Formula; Case; Method; Remark; Result
the reaction SiF* + H* → HF* + Si* on Si-terminated CoSi2(111); -; harmonic transition-state theory on optB88-vdW//rev-vdW-DF2; the same calculation in rev-vdW-DF2 missed its lab check on barriers; "log10(kf/s⁻¹) at 200 °C, per site at unit coverages -7.8; log10(kf/s⁻¹) at 300 °C, per site at unit coverages -4.1; log10(kf/s⁻¹) at 400 °C, per site at unit coverages -1.4; log10 of the reverse reaction rate per site in s⁻¹ at unit coverages and 300 °C 7.8"
a vacancy of W beside a vacancy of S in free-standing monolayer 2H-WS2; -; r2SCAN+rVV10+SOC; such values missed their lab check; "E(+1/0) - E_VBM -0.42 eV; E_CBM - E(+1/0) 2.13 eV; position of the +1/0 defect transition level relative to E_vac -6.14 eV; E(0/-1) - E_VBM 1.03 eV; E_CBM - E(0/-1) 0.68 eV; position of the 0/-1 defect transition level relative to E_vac -4.69 eV"
gaseous VCl3(SH)⁺; singlet, cation of: trichloro(sulfanyl)vanadium; ωB97X-D3(BJ); -; "shortest central atom–ligand distance d(V–Cl) 2.040 Å; max. central atom-ligand distance d(V-Cl) 2.058 Å; distance between V and S 2.124 Å; minimum Cl-V-Cl angle 109 deg; largest Cl–V–Cl bond angle 113 deg; Cl-V-S bond angle (min.) 104 deg"
the gas-phase dissociation BMe(OMe) → B(OMe) + CH3; -; B2GP-PLYP-D3(BJ)//ωB97X-D3(BJ); not checked against measurements; bond dissociation energy at 0 K 2.39 eV